DFT results

simple cubic elemental antimony
functional: WC
average DOS within approximately ±0.2 eV of the Fermi level: 0.478 states/eV per atom
average vF: 16.25 10⁵ m/s

LiNbO3-type ZnGeO3 [R3c], +1% biaxial strain in the (10-10) plane
functional: LDA
electron effective mass: 0.23 m₀

Al₃SbAs₂ [P3m1]
functional: PBEsol
wavenumber of the lowest-lying optical phonon at the Brillouin zone centre (negative if imaginary): 50.45 cm^-1

HfZr3O8 [I-42m], at 3 GPa
functional: SevenNet-l3i5+D3(BJ) (machine-learned potential)
remark: without LO-TO splitting
maximum zone-center phonon frequency (no LO-TO splitting): 689 cm^-1

TaNbO₅ [Pmmm]
functional: PBEsol
V/N: 13.7 Å^3/atom

As₂FeAlO₆ [R3m]
functional: HSE06
calculated VBM–CBM gap: 3.12 eV

La₃TiAl₂O₉ [P4/mmm]
functional: r2SCAN
net magnetization: 0.05 μB per atom

Nb2WTiO8 [Pmmm]
functional: PBEsol
enthalpy of formation: -2.57 eV per atom